At the r2SCAN+rVV10 level, NbMoCr3C2 (Cm) shows a density of states within about 0.4 eV of the Fermi level of 0.629 states/eV per atom and an energy of mixing from Mo2Cr3C2 and Nb2Cr3C2 in the C2/m structure of 4.379 meV/atom. According to r2SCAN, a (001) slab of Zr2TaGe6 (C222) (6.9 Å slab) has a mean distance to the nearest neighbour of 2.727 Å, a distance between the film's outermost nuclei of 4.615 Å and a shortest distance between two atoms of 2.725 Å.